Relaxed structures from a DFT study of interstitial N at the Frank partial of vacancy type in Si (Fd-3m)

They can include metastable forms and reference structures, such as a clean host or a free molecule. Learned potentials proposed many of the starting structures, and made any amorphous part.

The defect in the dipole's cell (NSi616, charge +1), relaxed in r2SCAN:
617
Lattice="21.269 -20.057 -2.2998 19.0102 20.057 1.6686 0 0 15.3992" pbc="T T T"
Si 34.021 -6.034 -0.554
Si 34.015 -3.635 -0.559
Si 29.57 -3.097 -0.56
Si 36.254 -2.783 -0.582
Si 36.237 -0.388 -0.589
Si 31.843 -7.031 -0.508
Si 22.998 -13.386 -0.355
Si 23.028 -11.034 -0.362
Si 29.715 -10.598 -0.436
Si 25.257 -10.162 -0.39
Si 25.289 -7.802 -0.393
Si 20.736 -7.3 -0.359
Si 27.477 -6.794 -0.426
Si 20.726 -4.995 -0.36
Si 27.509 -4.412 -0.42
Si 16.338 -4.169 -0.352
Si 22.927 -4.222 -0.369
Si 18.59 -1.136 -0.396
Si 18.435 -17.275 -0.321
Si 20.711 -16.524 -0.334
Si 20.742 -14.174 -0.332
Si 16.19 -13.309 -0.294
Si 16.203 -10.949 -0.29
Si 18.484 -10.337 -0.326
Si 18.497 -8.02 -0.337
Si 14.017 -6.877 -0.294
Si 14.033 -4.543 -0.334
Si 22.75 -1.943 -0.33
Si 24.857 -1.122 -0.271
Si 11.761 -9.708 -0.192
Si 11.728 -7.321 -0.162
Si 24.781 1.146 -0.216
Si 7.359 -6.051 -0.082
Si 27.037 1.459 -0.134
Si 7.392 -3.633 -0.039
Si 9.661 -2.883 -0.046
Si 0.562 0.391 0.041
Si 2.813 -0.384 0.055
Si 7.315 0.439 0.136
Si 9.551 -0.347 0.244
Si 30.516 0.484 1.053
Si 13.183 -1.362 1.267
Si 32.773 -0.411 1.324
Si 39.687 -0.381 1.324
Si 37.434 0.397 1.314
Si 30.613 2.981 1.332
Si 30.69 -6.284 1.419
Si 30.675 -3.83 1.415
Si 32.861 -2.851 1.372
Si 15.462 -1.137 1.42
Si 32.888 3.691 1.377
Si 32.928 6.099 1.416
Si 26.371 -13.26 1.542
Si 26.397 -10.885 1.53
Si 28.577 -9.885 1.492
Si 28.607 -7.496 1.489
Si 24.125 -7.142 1.538
Si 24.127 -4.813 1.546
Si 26.323 -3.863 1.529
Si 19.594 -1.925 1.539
Si 15.443 1.128 1.518
Si 28.556 7.36 1.484
Si 28.524 9.747 1.518
Si 21.861 -17.288 1.588
Si 24.12 -16.491 1.577
Si 17.32 -14.12 1.622
Si 24.142 -14.129 1.567
Si 19.598 -13.422 1.597
Si 19.624 -11.083 1.594
Si 21.879 -10.318 1.567
Si 15.11 -10.091 1.643
Si 21.897 -7.985 1.562
Si 15.104 -7.747 1.626
Si 17.394 -7.242 1.589
Si 17.412 -4.945 1.574
Si 19.629 -4.23 1.564
Si 12.965 -3.649 1.59
Si 26.113 -1.563 1.631
Si 21.734 -1.154 1.582
Si 21.663 1.146 1.626
Si 17.552 1.949 1.584
Si 23.942 4.195 1.621
Si 26.243 4.592 1.598
Si 19.564 5.004 1.648
Si 26.264 6.922 1.588
Si 21.792 8.037 1.638
Si 21.804 10.356 1.645
Si 24.084 10.979 1.61
Si 24.096 13.341 1.627
Si 12.836 -10.638 1.716
Si 23.792 1.927 1.682
Si 17.364 4.227 1.666
Si 12.779 4.422 1.734
Si 19.554 7.311 1.665
Si 14.995 7.807 1.712
Si 15.023 10.168 1.725
Si 17.252 11.041 1.689
Si 17.277 13.395 1.697
Si 19.534 14.184 1.669
Si 19.559 16.535 1.684
Si 21.833 17.289 1.67
Si 8.415 -6.993 1.826
Si 10.659 -6.364 1.788
Si 10.662 -3.946 1.837
Si 27.639 0.263 1.802
Si 12.804 6.801 1.757
Si 10.557 10.613 1.793
Si 3.975 -3.552 1.918
Si 6.246 -2.801 1.903
Si 10.696 3.147 1.934
Si 6.232 3.659 1.94
Si 6.243 6.053 1.915
Si 8.421 7.054 1.884
Si 6.195 -0.389 2.034
Si 3.955 0.406 1.989
Si 3.996 2.799 1.952
N 29.308 -0.135 2.158
Si 10.568 0.681 2.224
Si 12.611 -0.114 3.135
Si 36.286 -0.392 3.223
Si 34.037 0.412 3.202
Si 31.85 -7.041 3.328
Si 34.029 -6.044 3.287
Si 34.034 -3.647 3.277
Si 36.269 -2.786 3.257
Si 34.024 2.831 3.289
Si 36.298 3.572 3.277
Si 29.635 3.974 3.335
Si 29.714 -10.597 3.412
Si 27.464 -6.842 3.429
Si 27.473 -4.483 3.449
Si 29.539 -3.239 3.431
Si 16.455 -1.9 3.366
Si 14.23 1.587 3.437
Si 29.631 6.398 3.389
Si 31.872 7.032 3.357
Si 18.438 -17.276 3.528
Si 20.713 -16.526 3.515
Si 20.742 -14.176 3.517
Si 22.997 -13.391 3.495
Si 23.024 -11.041 3.488
Si 18.483 -10.34 3.524
Si 25.252 -10.177 3.46
Si 18.494 -8.023 3.511
Si 25.275 -7.824 3.46
Si 20.733 -7.304 3.489
Si 20.72 -4.998 3.485
Si 14.034 -4.542 3.517
Si 16.34 -4.168 3.499
Si 22.92 -4.229 3.473
Si 22.743 -1.95 3.501
Si 18.598 -1.137 3.461
Si 24.85 -1.133 3.525
Si 18.554 1.163 3.516
Si 27.322 3.718 3.524
Si 25.182 7.773 3.528
Si 25.177 10.118 3.527
Si 27.448 10.676 3.46
Si 16.196 -13.314 3.557
Si 16.202 -10.953 3.56
Si 14.019 -6.876 3.556
Si 24.763 1.134 3.613
Si 20.699 1.934 3.568
Si 13.978 3.871 3.635
Si 20.658 4.24 3.569
Si 16.168 4.821 3.603
Si 22.875 4.961 3.555
Si 16.162 7.148 3.628
Si 22.894 7.259 3.559
Si 18.389 7.995 3.596
Si 18.404 10.328 3.607
Si 20.658 11.097 3.576
Si 20.682 13.437 3.588
Si 16.13 14.138 3.627
Si 22.958 14.141 3.56
Si 16.145 16.502 3.63
Si 18.405 17.298 3.613
Si 11.763 -9.707 3.658
Si 11.729 -7.32 3.689
Si 29.502 -0.83 3.739
Si 27.008 1.445 3.703
Si 11.667 7.495 3.696
Si 11.701 9.887 3.703
Si 13.879 10.889 3.656
Si 13.901 13.268 3.657
Si 7.358 -6.05 3.767
Si 7.391 -3.633 3.81
Si 9.66 -2.883 3.804
Si 9.562 6.323 3.807
Si 2.814 -0.382 3.902
Si 0.565 0.392 3.884
Si 7.368 2.875 3.868
Si 9.55 3.893 3.853
Si 7.311 0.44 3.984
Si 9.548 -0.347 4.092
Si 13.18 -1.363 5.117
Si 32.924 -2.884 5.223
Si 33.087 -0.448 5.184
Si 39.694 -0.379 5.17
Si 30.92 0.392 5.175
Si 37.443 0.396 5.158
Si 30.658 2.934 5.241
Si 32.917 3.675 5.236
Si 28.579 -9.893 5.349
Si 28.614 -7.507 5.348
Si 30.734 -6.36 5.291
Si 30.753 -3.947 5.294
Si 15.458 -1.136 5.269
Si 32.934 6.091 5.267
Si 28.563 7.361 5.333
Si 21.863 -17.288 5.439
Si 24.121 -16.492 5.428
Si 24.143 -14.129 5.418
Si 19.601 -13.423 5.448
Si 26.372 -13.262 5.394
Si 19.622 -11.086 5.445
Si 26.397 -10.887 5.382
Si 21.874 -10.325 5.418
Si 21.885 -7.996 5.412
Si 17.398 -7.24 5.44
Si 24.109 -7.164 5.389
Si 17.417 -4.942 5.425
Si 24.091 -4.844 5.398
Si 19.636 -4.228 5.415
Si 26.274 -3.921 5.373
Si 12.964 -3.65 5.44
Si 19.617 -1.922 5.391
Si 21.764 -1.156 5.434
Si 27.803 -0.125 5.379
Si 15.437 1.129 5.367
Si 17.547 1.95 5.435
Si 26.277 6.904 5.448
Si 28.526 9.749 5.366
Si 17.326 -14.119 5.476
Si 15.114 -10.088 5.493
Si 15.108 -7.744 5.476
Si 26.022 -1.641 5.456
Si 21.723 1.144 5.499
Si 17.363 4.229 5.516
Si 23.965 4.182 5.472
Si 26.268 4.567 5.467
Si 19.564 5.005 5.498
Si 19.552 7.312 5.514
Si 21.79 8.039 5.487
Si 21.803 10.358 5.494
Si 17.25 11.043 5.538
Si 24.083 10.98 5.459
Si 24.095 13.342 5.475
Si 17.278 13.396 5.545
Si 19.533 14.186 5.519
Si 19.56 16.537 5.532
Si 21.833 17.291 5.518
Si 12.841 -10.635 5.566
Si 10.658 -6.364 5.638
Si 23.873 1.908 5.563
Si 12.776 4.422 5.585
Si 12.803 6.8 5.606
Si 14.993 7.808 5.562
Si 15.022 10.169 5.572
Si 10.56 10.606 5.634
Si 8.414 -6.992 5.674
Si 10.661 -3.945 5.686
Si 8.42 7.054 5.733
Si 3.974 -3.551 5.766
Si 6.245 -2.8 5.752
Si 3.956 0.407 5.838
Si 3.995 2.8 5.801
Si 10.694 3.146 5.784
Si 6.231 3.659 5.79
Si 6.242 6.053 5.765
Si 6.194 -0.388 5.884
Si 10.564 0.681 6.074
Si 29.739 -0.614 6.953
Si 12.607 -0.115 6.984
Si 34.045 -6.059 7.146
Si 34.062 -3.664 7.138
Si 36.293 -2.791 7.115
Si 36.37 -0.397 7.11
Si 34.159 0.413 7.1
Si 36.315 3.575 7.133
Si 31.877 -7.082 7.197
Si 29.563 -3.143 7.166
Si 16.456 -1.899 7.211
Si 34.051 2.829 7.151
Si 29.662 4 7.188
Si 29.64 6.415 7.235
Si 31.882 7.035 7.206
Si 23.001 -13.386 7.347
Si 23.028 -11.035 7.339
Si 29.717 -10.606 7.268
Si 25.257 -10.167 7.312
Si 25.283 -7.809 7.309
Si 20.734 -7.301 7.342
Si 27.474 -6.809 7.277
Si 20.722 -4.995 7.34
Si 27.488 -4.43 7.286
Si 16.341 -4.167 7.348
Si 22.923 -4.226 7.332
Si 18.6 -1.137 7.305
Si 14.226 1.587 7.285
Si 27.448 10.677 7.307
Si 18.45 -17.274 7.384
Si 20.72 -16.522 7.369
Si 20.746 -14.172 7.369
Si 16.194 -13.314 7.408
Si 16.202 -10.952 7.411
Si 18.484 -10.34 7.375
Si 18.495 -8.021 7.363
Si 14.019 -6.876 7.406
Si 14.034 -4.542 7.366
Si 22.767 -1.944 7.362
Si 24.892 -1.156 7.412
Si 24.994 1.103 7.426
Si 18.558 1.163 7.359
Si 20.704 1.934 7.407
Si 27.376 3.614 7.351
Si 20.663 4.24 7.414
Si 22.882 4.957 7.395
Si 22.895 7.257 7.404
Si 25.183 7.773 7.372
Si 18.387 7.996 7.445
Si 25.177 10.119 7.374
Si 20.657 11.099 7.425
Si 20.681 13.438 7.437
Si 22.958 14.143 7.409
Si 11.763 -9.707 7.507
Si 11.729 -7.32 7.538
Si 13.977 3.871 7.484
Si 16.166 4.823 7.452
Si 16.161 7.15 7.477
Si 11.666 7.495 7.545
Si 11.702 9.886 7.55
Si 18.403 10.329 7.456
Si 13.881 10.887 7.505
Si 13.906 13.265 7.505
Si 16.133 14.137 7.476
Si 16.152 16.501 7.477
Si 18.41 17.3 7.461
Si 7.357 -6.048 7.615
Si 27.32 1.265 7.573
Si 7.389 -3.631 7.66
Si 9.659 -2.882 7.654
Si 0.568 0.392 7.736
Si 7.366 2.875 7.718
Si 9.549 3.892 7.703
Si 9.561 6.323 7.656
Si 2.816 -0.382 7.752
Si 7.308 0.439 7.836
Si 9.545 -0.346 7.943
Si 30.751 0.405 8.888
Si 13.182 -1.364 8.965
Si 32.981 -0.433 8.958
Si 39.724 -0.382 9.038
Si 37.491 0.399 9.034
Si 30.716 -6.324 9.102
Si 30.731 -3.886 9.082
Si 32.913 -2.87 9.05
Si 15.461 -1.135 9.116
Si 30.64 2.942 9.09
Si 32.91 3.671 9.087
Si 32.931 6.089 9.118
Si 26.372 -13.26 9.244
Si 26.398 -10.884 9.232
Si 28.578 -9.885 9.195
Si 28.612 -7.496 9.192
Si 24.12 -7.148 9.241
Si 24.114 -4.822 9.25
Si 26.305 -3.884 9.237
Si 19.613 -1.922 9.236
Si 15.436 1.13 9.213
Si 28.563 7.365 9.178
Si 28.524 9.751 9.214
Si 21.863 -17.288 9.293
Si 24.122 -16.491 9.28
Si 17.323 -14.119 9.326
Si 24.144 -14.129 9.269
Si 19.6 -13.422 9.298
Si 19.624 -11.083 9.295
Si 21.878 -10.319 9.268
Si 15.112 -10.088 9.342
Si 21.893 -7.987 9.263
Si 15.107 -7.744 9.326
Si 17.396 -7.24 9.29
Si 17.416 -4.942 9.275
Si 19.634 -4.227 9.266
Si 12.965 -3.65 9.29
Si 21.76 -1.159 9.281
Si 21.777 1.141 9.302
Si 17.545 1.951 9.275
Si 23.974 4.168 9.301
Si 26.278 4.531 9.28
Si 19.564 5.007 9.342
Si 26.284 6.881 9.27
Si 21.789 8.038 9.331
Si 21.802 10.358 9.341
Si 24.082 10.984 9.304
Si 24.093 13.345 9.324
Si 12.839 -10.635 9.415
Si 26.074 -1.596 9.36
Si 23.95 1.888 9.352
Si 17.364 4.23 9.363
Si 12.775 4.424 9.435
Si 19.551 7.313 9.362
Si 14.992 7.809 9.412
Si 15.023 10.169 9.423
Si 17.251 11.043 9.388
Si 17.279 13.395 9.396
Si 19.534 14.187 9.369
Si 19.562 16.537 9.382
Si 21.835 17.292 9.369
Si 8.413 -6.989 9.522
Si 10.658 -6.363 9.487
Si 10.661 -3.945 9.536
Si 12.802 6.802 9.457
Si 10.573 10.579 9.496
Si 3.973 -3.551 9.619
Si 6.244 -2.801 9.604
Si 27.709 0.091 9.649
Si 10.694 3.147 9.634
Si 6.231 3.657 9.642
Si 6.242 6.05 9.617
Si 8.421 7.049 9.586
Si 6.19 -0.388 9.737
Si 3.949 0.405 9.694
Si 3.994 2.798 9.654
Si 10.565 0.681 9.923
Si 29.7 -0.678 10.701
Si 12.609 -0.115 10.832
Si 36.321 -0.394 10.93
Si 34.088 0.411 10.906
Si 31.857 -7.045 11.029
Si 34.035 -6.045 10.989
Si 34.045 -3.649 10.979
Si 29.588 -3.146 10.999
Si 36.279 -2.788 10.958
Si 34.039 2.828 10.999
Si 36.308 3.573 10.981
Si 29.629 4.006 11.034
Si 29.716 -10.597 11.114
Si 27.479 -6.802 11.128
Si 27.508 -4.425 11.14
Si 16.459 -1.898 11.059
Si 14.226 1.588 11.132
Si 29.629 6.419 11.084
Si 31.875 7.035 11.055
Si 18.435 -17.276 11.235
Si 20.712 -16.525 11.219
Si 20.742 -14.175 11.219
Si 22.998 -13.386 11.196
Si 23.028 -11.034 11.189
Si 18.483 -10.339 11.224
Si 25.257 -10.164 11.161
Si 18.496 -8.021 11.212
Si 25.288 -7.805 11.159
Si 20.735 -7.3 11.191
Si 20.725 -4.993 11.189
Si 14.035 -4.54 11.216
Si 16.341 -4.166 11.198
Si 22.926 -4.221 11.181
Si 22.752 -1.941 11.217
Si 18.604 -1.137 11.153
Si 18.577 1.163 11.184
Si 20.729 1.932 11.218
Si 27.328 3.688 11.228
Si 22.883 4.949 11.232
Si 22.898 7.251 11.241
Si 25.184 7.767 11.2
Si 25.177 10.115 11.212
Si 27.446 10.682 11.154
Si 16.189 -13.315 11.256
Si 16.201 -10.953 11.26
Si 14.019 -6.874 11.256
Si 24.859 -1.118 11.272
Si 24.852 1.149 11.346
Si 13.977 3.873 11.334
Si 20.664 4.237 11.253
Si 16.167 4.823 11.3
Si 16.161 7.15 11.327
Si 18.388 7.997 11.294
Si 18.403 10.33 11.307
Si 20.657 11.099 11.274
Si 20.68 13.438 11.288
Si 16.14 14.133 11.331
Si 22.957 14.143 11.259
Si 16.162 16.496 11.336
Si 18.418 17.298 11.317
Si 11.762 -9.704 11.356
Si 11.73 -7.318 11.387
Si 11.671 7.487 11.402
Si 11.709 9.874 11.412
Si 13.885 10.883 11.361
Si 13.915 13.259 11.365
Si 7.358 -6.051 11.466
Si 7.39 -3.633 11.51
Si 9.66 -2.883 11.503
Si 27.127 1.397 11.492
Si 9.563 6.32 11.509
Si 2.816 -0.383 11.616
Si 0.567 0.392 11.608
Si 7.367 2.874 11.569
Si 9.55 3.891 11.555
Si 7.311 0.439 11.686
Si 9.549 -0.346 11.793
Si 30.734 0.401 12.617
Si 13.181 -1.363 12.813
Si 32.951 -0.416 12.795
Si 30.727 -3.878 12.936
Si 32.902 -2.856 12.898
Si 39.672 -0.38 12.891
Si 37.41 0.396 12.89
Si 30.621 2.939 12.912
Si 32.891 3.671 12.93
Si 28.578 -9.882 13.045
Si 28.614 -7.492 13.042
Si 30.714 -6.312 12.957
Si 15.46 -1.137 12.962
Si 32.925 6.089 12.966
Si 28.552 7.381 13.023
Si 21.861 -17.289 13.14
Si 24.12 -16.491 13.128
Si 24.143 -14.128 13.118
Si 19.595 -13.423 13.147
Si 26.372 -13.258 13.093
Si 19.623 -11.084 13.144
Si 26.398 -10.882 13.081
Si 21.877 -10.318 13.117
Si 21.895 -7.985 13.112
Si 17.397 -7.239 13.14
Si 24.122 -7.142 13.088
Si 17.416 -4.942 13.124
Si 24.119 -4.815 13.097
Si 19.635 -4.227 13.116
Si 26.306 -3.861 13.077
Si 12.964 -3.649 13.139
Si 19.609 -1.922 13.09
Si 21.752 -1.152 13.139
Si 15.447 1.129 13.051
Si 17.559 1.95 13.108
Si 26.243 4.599 13.137
Si 26.264 6.927 13.127
Si 28.522 9.761 13.062
Si 17.317 -14.121 13.175
Si 15.112 -10.087 13.191
Si 15.107 -7.743 13.175
Si 26.057 -1.572 13.204
Si 21.688 1.149 13.172
Si 23.823 1.921 13.239
Si 17.366 4.227 13.209
Si 23.946 4.192 13.166
Si 19.567 5.003 13.187
Si 19.554 7.31 13.208
Si 21.794 8.033 13.176
Si 21.804 10.354 13.188
Si 17.253 11.042 13.243
Si 24.084 10.977 13.151
Si 24.095 13.34 13.171
Si 19.535 14.185 13.223
Si 19.56 16.536 13.24
Si 21.834 17.29 13.224
Si 12.839 -10.633 13.264
Si 10.658 -6.363 13.337
Si 12.779 4.421 13.289
Si 12.806 6.799 13.314
Si 14.995 7.807 13.266
Si 15.025 10.168 13.28
Si 10.563 10.603 13.336
Si 17.279 13.395 13.253
Si 8.414 -6.992 13.375
Si 10.661 -3.945 13.386
Si 8.421 7.055 13.434
Si 3.976 -3.555 13.469
Si 6.246 -2.802 13.454
Si 27.663 0.145 13.467
Si 3.96 0.406 13.545
Si 3.997 2.799 13.504
Si 10.696 3.146 13.485
Si 6.232 3.659 13.492
Si 6.243 6.053 13.467
Si 6.197 -0.39 13.588
Si 10.571 0.681 13.775
Si 29.68 -0.617 14.444
Si 12.618 -0.111 14.683
Si 33.966 0.412 14.804
Si 34.016 2.832 14.848
Si 36.294 3.57 14.83
Si 16.449 -1.9 14.909
Si 29.614 4.03 14.859
Si 29.621 6.433 14.92
Si 31.871 7.039 14.903
Si 18.535 1.163 15.048
Si 14.246 1.585 14.98
Si 27.447 10.678 15.009
Si 20.673 1.938 15.09
Si 27.309 3.736 15.059
Si 20.652 4.243 15.111
Si 22.868 4.966 15.095
Si 22.89 7.264 15.101
Si 25.176 7.783 15.066
Si 18.393 7.991 15.144
Si 25.174 10.125 15.071
Si 20.661 11.093 15.124
Si 20.684 13.433 15.138
Si 22.96 14.137 15.109
Si 13.983 3.867 15.184
Si 16.172 4.818 15.15
Si 16.166 7.145 15.177
Si 11.665 7.5 15.25
Si 18.407 10.324 15.157
Si 13.878 10.892 15.21
Si 13.898 13.271 15.215
Si 16.127 14.14 15.182
Si 16.141 16.505 15.188
Si 18.402 17.3 15.168
Si 11.698 9.895 15.258
Si 7.369 2.875 15.418
Si 9.551 3.893 15.403
Si 9.563 6.324 15.357
